compound; symmetry; system; method; remark; defect formation energy [eV]
In2PSb; R3m; neutral Sb-on-P antisite, 28-atom cell, from the pure elements; DFT (PBE); doubtful: it includes the strain energy of another functional's geometry; 0.39
InGa4Al3Sb6As2; Pm; neutral antimony vacancy (site 6 of 6), 32-atom supercell, referenced to the pure elements; DFT (PBE); doubtful: it includes the strain energy of another functional's geometry; 2.34
PbSnS2; Amm2; neutral sulfur vacancy (5-fold site), 24-atom supercell, referenced to the pure elements; r²SCAN+rVV10; -; 2.47
nevskite (bismuth monoselenide); P-3m1; neutral selenium-on-bismuth antisite (site 3 of 3), Bi-rich environment, 36 atoms per supercell; PBE+D4; doubtful: it includes the strain energy of another functional's geometry; 2.44
Sc3AlN4; R-3m; neutral scandium vacancy (site 1 of 2), 32-atom supercell, referenced to the pure elements; DFT (PBEsol); doubtful; 9.79
GaAlSb2; Pm; neutral antimony-on-gallium antisite (site 2 of 3), 24-atom supercell, referenced to the pure elements; DFT (r2SCAN); doubtful; 2.03
silicon(IV) oxide; Pna21; neutral interstitial oxygen, O-rich environment, 24 atoms per supercell; MACE-MPA-0+D3(BJ) (machine-learned potential); -; 1.73
TiTaMo2Si8; C222; neutral interstitial hydrogen atom, 24-atom supercell, referenced to the pure elements; AM05; doubtful: it includes the strain energy of another functional's geometry; 1.02
HfSiO4; I41/amd; neutral O vacancy, 36-atom cell, from the pure elements; DFT (r2SCAN); -; 6.19
YRuBi; F-43m; neutral bismuth-on-ruthenium antisite, 24-atom supercell, referenced to the pure elements; DFT (PBE); -; -0.55
Ta4Co2N; Fd-3m; neutral tantalum-on-cobalt antisite, 28-atom supercell, referenced to the pure elements; DFT (PBE); -; 1.13
Be2YNbSi2; P-3m1; neutral B interstitial, under +2% of biaxial strain in the (0001) plane (on the ordered crystal's own axes), 24-atom cell, from the pure elements; DFT (PBEsol); -; 1.28